Calculated properties

Calculations on Cu$_{4}$InP$_{10}$ [R3m] with r2SCAN yield a PDOS(E$_{F}$) of copper 3d orbitals per eV per atom of Cu of 0.24, a PDOS(E$_{F}$) of indium 5s orbitals per eV per atom of In of 0.33, a PDOS(E$_{F}$) of indium 5p orbitals per eV per atom of In of 0.36 and a PDOS(E$_{F}$) of phosphorus 3p orbitals per eV per atom of P of 0.25.
With r2SCAN, we obtain for TiNiSb [F$\bar{4}$3m] a PDOS(E$_{F}$) of titanium 3d orbitals per eV per atom of Ti of 1.47, a PDOS(E$_{F}$) of nickel 3d orbitals per eV per atom of Ni of 0.50, a PDOS(E$_{F}$) of antimony 5s orbitals per eV per atom of Sb of 0.009 and a PDOS(E$_{F}$) of antimony 5p orbitals per eV per atom of Sb of 0.14.
Calculations on La$_{3}$Au$_{8}$Sn$_{3}$ [C2/m] with r2SCAN yield a PDOS(E$_{F}$) of lanthanum 5d orbitals per eV per atom of La of 0.65, a PDOS(E$_{F}$) of lanthanum 4f orbitals per eV per atom of La of 0.10, a PDOS(E$_{F}$) of gold 5d orbitals per eV per atom of Au of 0.077, a PDOS(E$_{F}$) of tin 5s orbitals per eV per atom of Sn of 0.047 and a PDOS(E$_{F}$) of tin 5p orbitals per eV per atom of Sn of 0.42.
Calculations on Mg$_{5}$Pd$_{4}$Au [P4/mmm] with r2SCAN yield a PDOS(E$_{F}$) of palladium 4d orbitals per eV per atom of Pd of 0.21 and a PDOS(E$_{F}$) of gold 5d orbitals per eV per atom of Au of 0.051.
With r2SCAN, we obtain for Sr$_{2}$Ni$_{4}$InGe$_{3}$ [P$\bar{4}$m2] a PDOS(E$_{F}$) of strontium 4d orbitals per eV per atom of Sr of 0.48, a PDOS(E$_{F}$) of nickel 3d orbitals per eV per atom of Ni of 0.68, a PDOS(E$_{F}$) of indium 5s orbitals per eV per atom of In of 0.047, a PDOS(E$_{F}$) of indium 5p orbitals per eV per atom of In of 0.49, a PDOS(E$_{F}$) of germanium 4s orbitals per eV per atom of Ge of 0.044 and a PDOS(E$_{F}$) of germanium 4p orbitals per eV per atom of Ge of 0.53.
With r2SCAN, we obtain for Sc$_{2}$ZrSe [Cmcm] a PDOS(E$_{F}$) of scandium 3d orbitals per eV per atom of Sc of 1.04, a PDOS(E$_{F}$) of zirconium 4d orbitals per eV per atom of Zr of 0.73 and a PDOS(E$_{F}$) of selenium 4p orbitals per eV per atom of Se of 0.051.
With r2SCAN, we obtain for Ti$_{3}$Ir$_{2}$Au$_{3}$ [P$\bar{6}$2m] a PDOS(E$_{F}$) of titanium 3d orbitals per eV per atom of Ti of 1.13, a PDOS(E$_{F}$) of iridium 5d orbitals per eV per atom of Ir of 0.16 and a PDOS(E$_{F}$) of gold 5d orbitals per eV per atom of Au of 0.14.
Calculations on Ba2AuZn4Al3 [P-4m2] with r2SCAN yield a PDOS(E$_{F}$) of barium 5d orbitals per eV per atom of Ba of 0.67, a PDOS(E$_{F}$) of gold 5d orbitals per eV per atom of Au of 0.073, a PDOS(E$_{F}$) of zinc 3d orbitals per eV per atom of Zn of 0.011 and a PDOS(E$_{F}$) of aluminum 3p orbitals per eV per atom of Al of 0.61.